Simulation summary

ZrTi2Pt9 (space group P4/mmm), Hf_{Ti}, 1 in 4
functional: DFT (PBEsol)
remark: doubtful: the average over energy may be far from the value at the Fermi level itself, and can even change the other way
DOS within ~0.4 eV of EF: 0.485 states/eV per atom

Al4P3As (space group P3m1), (11-20) surface, 9.7 Å film
functional: DFT-LDA
E_vac − E_CBM: 4.11 eV

Ti2Ta, (10-11) film, about 9 Å thick, with Zr for the outermost Ti
functional: DFT (PBEsol)
work function φ: 4.35 eV

Hf2TiS2Se4 (space group P-3m1), neutral V_{S}, 36-atom cell
functional: r2SCAN meta-GGA
remark: doubtful: the average over energy may be far from the value at the Fermi level itself, and can even change the other way
DOS within ~0.4 eV of EF: 0.300 states/eV per atom

Mg3N2 (space group P63/mmc), P substituting for N (6-fold site), 1 in 28
functional: DFT (PBEsol)
calculated maximum bandgap in the neighbourhood of the Fermi energy: 1.326 eV
calculated E_LUMO − E_HOMO: 1.326 eV
measured: undoped Mg3N2 (anti-bixbyite, Ia-3): band gap = 2.8 eV

ScRu6P4 (space group P-6m2), neutral Ru-on-P antisite (6-fold site), 33-atom cell, from the pure elements
functional: MACE-MPA-0 (machine-learned potential)
defect formation enthalpy ΔHf: 3.09 eV

TaRh2, (001) film, about 12 Å thick
functional: mBEEF
calculated bandgap: 0.00 eV

Hg6SSe5 (space group C2), Sb_{Se} (site 2 of 3), 1 in 15
functional: vdW-DF2
remark: doubtful: it includes the strain energy of another functional's geometry
substitution energy: 0.96 eV

Y2LuSc3Pd6 (space group Immm)
functional: optB88-vdW
remark: doubtful: it includes the strain energy of another functional's geometry
formation enthalpy: -0.91 eV atom⁻¹

Ni3Sb2As2 (space group P2_1/c), (010) surface, 9.5 Å film
functional: DFT (PBEsol)
DOS within ~0.2 eV of EF: 0.559 states/eV per atom

Ba3BiO (space group Pm-3m), In_{Bi}, 1 in 8
functional: DFT (PBEsol)
remark: doubtful
DOS within ~0.4 eV of EF: 0.529 states/eV per atom

CaAuAl2 (space group Cmcm), (001) surface, 14.0 Å film
functional: TM
DOS within ~0.2 eV of EF: 0.565 states/eV per atom

SrRuIr2Ga4 (space group R-3m), Na_{Sr}, 1 in 4
functional: r2SCAN meta-GGA
lattice parameter a: 4.198 angstrom
lattice parameter c: 27.61 angstrom
avg. dopant–NN distance (6 neighbors): 3.139 angstrom
lattice volume change on a per-atom basis: -0.697 %

MnCo2 (space group Cmcm)
functional: r2SCAN meta-GGA
lowest zone-center optical phonon frequency (negative if imaginary): 151.7 1/cm

CsKPdH2 (space group I4mm), (110) surface, 6.0 Å film
functional: DFT-LDA
surface energy per unit area: 0.25 J m-2

Zr3Ta2Ti3Si8 (space group Pm), neutral V_{Ta} (site 2 of 2), 32-atom cell
functional: r2SCAN meta-GGA
DOS within ~0.4 eV of EF: 0.395 states/eV per atom